Calculated properties

Crystal & Space group & Case & Theory & Remark & Result \\
\hline
Ba$_2$Zr$_2$Co$_3$O$_8$ & I4/mmm, #139 & - & PBE & doubtful: it includes the strain energy of another functional's geometry & formation energy per atom -1.8 eV atom⁻¹ \\
magnesium zirconate & Cm, #8 & -1.2% isotropic strain within the (001) plane & PBE & - & strain-induced change in total energy 3.219 meV per atom; mean biaxial stress (tension positive) -3.285 GPa \\